Simulation summary

Crystal	Case	Method	Remark	Result
MoO₂I₂ adsorbed on Si-terminated t-MoSi₂(112)	-	rev-vdW-DF2	the surface itself rearranges; some starts fell apart, so it may be short-lived	shortest adsorbate-to-substrate Mo–Si bond distance 2.49 Å; shortest Mo(adsorbate)–Mo(surface) bond length 3.09 Å; shortest adsorbate-to-substrate I–Si bond distance 2.62 Å; shortest adsorbate-to-substrate O–Si bond distance 1.67 Å; shortest adsorbate-to-substrate O–Mo bond distance 2.12 Å; max. Mo-I bond length (adsorbate) 2.93 Å
surface-bound MoO₂Br₂ on silicon-terminated Mo₃Si(110)	-	rev-vdW-DF2	-	shortest adsorbate-to-substrate Mo–Si bond distance 2.38 Å; shortest Mo(adsorbate)–Mo(surface) bond length 2.69 Å; shortest adsorbate-to-substrate Br–Mo bond distance 2.86 Å; shortest adsorbate-to-substrate O–Si bond distance 1.70 Å; shortest adsorbate-to-substrate O–Mo bond distance 2.20 Å; adsorbate Mo–Br bond length 2.69 Å
Si-precovered Mo(321) (16.2 Si per nm²) with adsorbed MoCl	cell cross-section 1.11 nm^2	rev-vdW-DF2	-	shortest adsorbate-to-substrate Mo–Si bond distance 2.46 Å; shortest Mo(adsorbate)–Mo(surface) bond length 3.31 Å; adsorbate Mo–Cl bond length 2.32 Å